Computed values

Calculations on CaB2O4 in Pbcn with r2SCAN0 yield a theoretical bandgap of 8.2 eV. Calculations on the (110) surface plane of Hf-Zr-Pb compound Hf$_2$ZrPb in Cmcm with r²SCAN yield a WF of 3.8 eV. Calculations on vanadium molybdenum oxide (V$_3$MoO$_6$) in R3 (start: r²SCAN+U) with spin-polarised G0W0 from r2SCAN+U (with PBEsol+U's spin-orbit coupling added) yield a r²SCAN+U-based G₀W₀ fundamental gap including spin–orbit interaction of 1.15 eV, a spin splitting of the conduction band edge (G0W0 on r2SCAN+U with SOC) of 0.00 eV and an energy of the lowest empty d state above the CBM (G0W0 on r2SCAN+U, with SOC) of 0.00 eV. With r²SCAN, we obtain for Ga$_2$Ge$_2$S$_5$ in Pna2$_1$ a r2SCAN-BTE κ$_l$ ∥ a at room temperature of 3.56 W/m·K, a lattice thermal conductivity along the b axis at room temperature (BTE, r2SCAN) of 3.19 W/m·K, a κ$_L$ along c at room temperature (r2SCAN-BTE) of 2.38 W/m·K, a phonon mean free path at which the normalized cumulative κ$_L$ reaches 0.5 (BTE with r2SCAN, T = 300 K) of 73.4 nm, an isotopically pure average lattice thermal conductivity at room temperature (r2SCAN, BTE) of 3.10 W/m·K and a four-phonon (4ph) share of scattering among the phonons responsible for heat transport at room temperature from the Peierls–Boltzmann equation in r2SCAN of 4.8 %. With r2SCAN+U, we obtain for holmium vanadium oxide (Ho$_3$VO$_6$) in R$\bar{3}$ a ΔH$_f$ of -3.7 eV per atom. With GGA-PBEsol, we obtain for B11 TiAu in P4/nmm a compression modulus of 163 GPa. Calculations on LaNb7O12 in P21/c with r²SCAN yield a compression modulus of 181 GPa. Calculations on NdOCl in P4/nmm (wavelength: 160, thickness: 2000, diameter: 50, bias: 3, gap: HSE06, bands: semilocal) with a photodiode's simulation (drift-diffusion, with HSE06's gap and AMSET on r2SCAN's bands) yield a photodiode 3 dB bandwidth of 2.28 GHz, a QE at 160 nm of 100 %, a bandwidth × quantum efficiency of 2.28 GHz and a saturation photocurrent density of 242.3 A/cm². Calculations on cadmium indium aluminum oxide (Cd$_3$InAlO$_6$) in R3m with r²SCAN yield a r2SCAN-BTE κ$_l$ ∥ a at room temperature of 8.48 W/m·K, a lattice thermal conductivity along the b axis at room temperature (BTE, r2SCAN) of 8.48 W/m·K, a κ$_L$ along c at room temperature (r2SCAN-BTE) of 2.43 W/m·K, a phonon mean free path at which the normalized cumulative κ$_L$ reaches 0.5 (BTE with r2SCAN, T = 300 K) of 20.1 nm, an isotopically pure average lattice thermal conductivity at room temperature (r2SCAN, BTE) of 6.54 W/m·K and a four-phonon (4ph) share of scattering among the phonons responsible for heat transport at room temperature from the Peierls–Boltzmann equation in r2SCAN of 11.9 %. With r²SCAN, we obtain for calcium tantalum oxide (Ca$_3$Ta$_6$O$_{11}$) in P$\bar{3}$m1 an electronic dielectric permittivity ε$_{el}$ (r2SCAN meta-GGA) of 6.28. With isotropic Eliashberg theory in r2SCAN, we obtain for barium silver germanide (BaAg$_4$Ge$_2$) in R$\bar{3}$m (spin-orbit: if heavy) an isotropic Eliashberg T$_c$ of 1.7 K. With r2SCANh, we obtain for barium manganese titanium oxide (Ba$_2$MnTiO$_5$) in Ima2 a ΔH$_f$ of -3.0 eV per atom.